Relaxed structures from a DFT study of Al on La's site next to Hf on La's site in La2O3 (P-3m1)

They can include metastable forms, forms that only their symmetry keeps from distorting, and reference structures, such as a clean host or a free molecule. Many lattices were held, and may come from another functional. Learned potentials proposed many of the starting structures, and made any amorphous part.

A supercell with the defect (1 Al, 1 Hf, 26 La and 42 O atoms, charge -1), relaxed in r2SCAN:
70
Lattice="9.8381 -3.408 0 1.9676 -10.224 -6.127 -1.9676 10.224 -6.127" pbc="T T T"
La 5.884 -1.189 -10.776
La 1.94 -1.129 -10.794
La 7.838 -4.596 -10.719
O 1.958 1.128 -10.151
O 3.895 -2.311 -10.086
O 7.919 -2.288 -10.082
O 9.834 -5.725 -9.976
O 5.876 -1.131 -8.38
O 3.913 2.273 -8.402
O 7.787 2.37 -8.356
O 3.892 -4.503 -8.256
O 1.953 -1.095 -8.336
O 0.031 2.382 -8.341
O 7.757 -4.579 -8.245
O 9.961 -7.96 -8.073
La 2.062 -5.909 -7.678
La 7.877 -2.246 -7.714
La 5.896 1.149 -7.721
La 1.944 1.151 -7.672
La 3.96 4.533 -7.676
La -0.04 4.709 -7.739
La 7.875 -9.157 -7.556
La 5.791 -5.823 -7.644
La 9.808 -5.598 -7.593
La 3.93 -2.187 -7.615
O 9.636 -3.223 -6.356
O 10.044 -10.433 -6.32
O 7.706 -6.846 -6.229
O 4.239 0.147 -6.242
O 7.865 0.074 -6.115
O 2.018 3.299 -6.086
O 5.839 3.332 -6.058
O -0.065 6.856 -6.117
O 6.151 -10.399 -6.029
O 3.901 -6.47 -6.023
O 5.848 -3.253 -5.99
O 7.609 6.556 -6.027
O 3.959 6.702 -6.027
O 2.034 -2.889 -5.813
La 0.05 2.203 -4.802
La 5.886 -7.958 -4.692
La 1.984 -7.944 -4.659
La 7.768 -4.446 -4.678
La 3.967 2.18 -4.726
La 9.89 -7.796 -4.585
La 3.906 -4.445 -4.569
La 5.967 -1.058 -4.61
La 1.989 5.663 -4.596
La 7.899 2.274 -4.54
Hf 1.987 -1.486 -4.312
O 1.984 0.728 -4.235
O 7.951 -9.047 -4.101
O 9.845 -5.395 -4.103
O 1.894 -5.668 -4.036
O 5.894 -5.657 -3.986
O 7.962 -2.204 -3.935
O 3.923 -1.964 -3.938
O 0.011 4.431 -3.943
O 3.854 4.403 -3.885
O 5.933 1.216 -3.784
Al 1.994 1.042 -2.433
O 7.861 -4.564 -2.247
O 0.48 1.971 -2.244
O 3.501 1.964 -2.189
O 4.009 -4.526 -2.133
O 5.968 -1.188 -2.13
O 1.963 -0.693 -2.086
La 9.923 -5.578 -1.552
La 7.992 -2.337 -1.51
La 3.874 -2.182 -1.521

A supercell with the defect (1 Al, 1 Hf, 26 La and 42 O atoms, charge -1), relaxed in HSE06:
70
Lattice="9.8381 -3.408 0 1.9676 -10.224 -6.127 -1.9676 10.224 -6.127" pbc="T T T"
La 5.873 -1.197 -10.764
La 1.918 -1.139 -10.772
La 7.827 -4.595 -10.718
O 1.955 1.13 -10.171
O 3.88 -2.3 -10.08
O 7.921 -2.284 -10.084
O 9.827 -5.73 -9.966
O 5.866 -1.137 -8.381
O 3.914 2.268 -8.412
O 0.028 2.396 -8.355
O 3.898 -4.488 -8.268
O 1.942 -1.09 -8.323
O 7.782 2.374 -8.344
O 7.756 -4.577 -8.246
O 9.966 -7.956 -8.071
La 2.071 -5.91 -7.692
La 5.786 -5.833 -7.652
La 7.88 -2.241 -7.725
La 5.892 1.143 -7.718
La 1.928 1.173 -7.696
La 3.962 4.523 -7.684
La -0.045 4.728 -7.745
La 7.873 -9.166 -7.563
La 9.793 -5.6 -7.605
La 3.926 -2.184 -7.621
O 9.612 -3.185 -6.365
O 10.09 -10.46 -6.342
O 7.67 -6.872 -6.252
O 4.283 0.16 -6.227
O 7.861 0.08 -6.115
O 2.027 3.254 -6.092
O 5.802 3.331 -6.056
O -0.082 6.879 -6.121
O 6.195 -10.407 -6.049
O 3.883 -6.426 -6.041
O 5.843 -3.242 -5.965
O 7.592 6.521 -6.032
O 3.945 6.689 -5.987
O 2.043 -2.901 -5.795
La 0.056 2.196 -4.801
La 5.905 -7.961 -4.678
La 1.976 -7.929 -4.651
La 7.755 -4.429 -4.663
La 3.968 2.173 -4.727
La 9.898 -7.785 -4.556
La 3.906 -4.445 -4.558
La 5.967 -1.057 -4.605
La 2.001 5.67 -4.579
La 7.9 2.265 -4.524
Hf 1.986 -1.513 -4.299
O 1.98 0.716 -4.238
O 7.958 -9.05 -4.093
O 9.831 -5.397 -4.122
O 1.888 -5.662 -4.023
O 5.894 -5.663 -3.984
O 0.016 4.437 -3.954
O 7.964 -2.203 -3.93
O 3.924 -1.965 -3.93
O 3.847 4.401 -3.878
O 5.942 1.214 -3.777
Al 1.994 1.037 -2.445
O 7.851 -4.563 -2.25
O 0.482 1.973 -2.261
O 3.497 1.965 -2.202
O 4.011 -4.529 -2.121
O 5.975 -1.199 -2.133
O 1.961 -0.694 -2.078
La 9.924 -5.572 -1.556
La 8 -2.334 -1.522
La 3.872 -2.176 -1.527

A supercell with the defect (1 Al, 1 Hf, 26 La and 42 O atoms, charge -1), relaxed in PBEsol:
70
Lattice="9.8381 -3.408 0 1.9676 -10.224 -6.127 -1.9676 10.224 -6.127" pbc="T T T"
La 5.874 -1.201 -10.763
La 1.914 -1.145 -10.769
La 7.823 -4.591 -10.722
O 1.956 1.131 -10.16
O 3.882 -2.293 -10.073
O 7.926 -2.282 -10.083
O 9.819 -5.725 -9.969
O 5.873 -1.144 -8.378
O 3.915 2.264 -8.404
O 7.751 -4.577 -8.252
O 3.905 -4.491 -8.276
O 1.938 -1.099 -8.332
O 0.028 2.39 -8.348
O 7.789 2.373 -8.345
O 9.955 -7.959 -8.102
La 2.066 -5.902 -7.697
La 5.786 -5.836 -7.653
La 7.885 -2.248 -7.723
La 5.897 1.138 -7.715
La 1.93 1.16 -7.689
La 3.955 4.522 -7.685
La -0.038 4.725 -7.735
La 7.875 -9.165 -7.57
La 9.788 -5.601 -7.606
La 3.925 -2.182 -7.621
O 9.622 -3.206 -6.377
O 10.099 -10.452 -6.346
O 7.678 -6.868 -6.244
O 4.275 0.14 -6.237
O 6.203 -10.408 -6.058
O 7.863 0.074 -6.101
O 2.027 3.266 -6.096
O 5.803 3.326 -6.053
O -0.079 6.895 -6.125
O 3.874 -6.424 -6.041
O 7.59 6.516 -6.043
O 3.933 6.695 -5.971
O 5.839 -3.25 -5.945
O 2.033 -2.905 -5.795
La 0.048 2.212 -4.812
La 5.91 -7.965 -4.671
La 7.755 -4.438 -4.66
La 3.971 2.182 -4.736
La 1.98 -7.918 -4.644
La 9.897 -7.787 -4.553
La 3.908 -4.443 -4.563
La 5.964 -1.067 -4.606
La 2.003 5.675 -4.583
La 7.893 2.264 -4.527
Hf 1.984 -1.486 -4.317
O 1.981 0.725 -4.26
O 7.956 -9.052 -4.08
O 9.838 -5.401 -4.091
O 1.892 -5.658 -4.004
O 5.892 -5.672 -3.978
O 0.017 4.443 -3.958
O 7.968 -2.209 -3.937
O 3.915 -1.974 -3.92
O 3.851 4.401 -3.882
O 5.932 1.207 -3.787
Al 1.993 1.045 -2.451
O 0.467 1.985 -2.273
O 7.844 -4.557 -2.249
O 3.511 1.975 -2.207
O 4.01 -4.522 -2.128
O 5.979 -1.198 -2.138
O 1.959 -0.709 -2.108
La 9.917 -5.57 -1.548
La 8.009 -2.326 -1.527
La 3.877 -2.174 -1.521

A supercell with the defect (1 Al, 1 Hf, 26 La and 42 O atoms, charge -1), relaxed in RPBE:
70
Lattice="9.8381 -3.408 0 1.9676 -10.224 -6.127 -1.9676 10.224 -6.127" pbc="T T T"
La 5.881 -1.19 -10.777
La 1.94 -1.129 -10.802
La 7.837 -4.595 -10.725
O 1.958 1.127 -10.165
O 3.892 -2.311 -10.088
O 7.919 -2.286 -10.088
O 9.833 -5.727 -9.985
O 5.879 -1.133 -8.378
O 3.911 2.269 -8.404
O 7.786 2.371 -8.353
O 3.896 -4.496 -8.25
O 1.953 -1.095 -8.337
O 0.034 2.383 -8.342
O 7.758 -4.576 -8.249
O 9.962 -7.955 -8.072
La 2.063 -5.898 -7.673
La 7.883 -2.247 -7.716
La 1.942 1.148 -7.672
La 5.893 1.148 -7.718
La 3.96 4.528 -7.677
La -0.039 4.711 -7.74
La 7.881 -9.155 -7.555
La 5.794 -5.823 -7.64
La 9.806 -5.599 -7.599
La 3.93 -2.185 -7.617
O 9.644 -3.226 -6.356
O 10.045 -10.428 -6.322
O 7.708 -6.849 -6.236
O 4.235 0.142 -6.238
O 7.864 0.077 -6.11
O 2.018 3.299 -6.083
O 5.831 3.33 -6.06
O -0.065 6.853 -6.124
O 6.145 -10.394 -6.026
O 3.899 -6.476 -6.026
O 5.858 -3.252 -5.987
O 7.615 6.56 -6.03
O 3.948 6.696 -6.019
O 2.035 -2.908 -5.83
La 0.054 2.21 -4.8
La 5.887 -7.965 -4.699
La 1.986 -7.945 -4.666
La 7.763 -4.443 -4.678
La 3.97 2.183 -4.724
La 9.889 -7.799 -4.586
La 3.906 -4.452 -4.572
La 5.973 -1.058 -4.612
La 1.994 5.663 -4.597
La 7.901 2.272 -4.545
Hf 1.988 -1.49 -4.329
O 1.985 0.736 -4.234
O 7.952 -9.05 -4.102
O 9.836 -5.402 -4.103
O 1.893 -5.67 -4.037
O 5.896 -5.662 -3.991
O 7.967 -2.201 -3.934
O 3.932 -1.975 -3.938
O 0.012 4.435 -3.943
O 3.856 4.401 -3.883
O 5.936 1.216 -3.785
Al 1.998 1.048 -2.413
O 7.857 -4.563 -2.241
O 0.472 1.982 -2.224
O 3.516 1.974 -2.166
O 4.009 -4.528 -2.136
O 5.971 -1.191 -2.126
O 1.965 -0.7 -2.063
La 9.923 -5.58 -1.552
La 7.996 -2.332 -1.508
La 3.875 -2.188 -1.522
